Simulation summary

At the r²SCAN level, AsCa₄P₂ (space group I-42d) shows a perceptual lightness L* of 52, a CIELAB a* of -1, a CIE b* of -19 and a CIE 1976 a,b chroma of 19.
At the r²SCAN level, MgS₈Zr₄ (space group C2/m) shows an elastic modulus c44 of 20.6 GPa, an elastic modulus c55 of 19.8 GPa, an elastic modulus c66 of 49.7 GPa, an elastic modulus c15 of 5.0 GPa, an elastic modulus c25 of -5.3 GPa and an elastic modulus c35 of 1.7 GPa.
According to r²SCAN, Be₁₇Ta₂ (space group R-3m) has an ε_2^inter(0.5 eV) of 31, an ε_2^inter(0.75 eV) of 37, an ε_2^inter(1 eV) of 35, an ε_2^inter(1.25 eV) of 29, an ε_2^inter(1.5 eV) of 24 and an ε_2^inter(2 eV) of 17.
According to r²SCAN, B₆CdO₁₈Pb₈ (space group R-3) has a shortest B–O distance of 1.38 Å, a shortest Pb–O distance of 2.27 Å and a shortest Cd–O distance of 2.29 Å.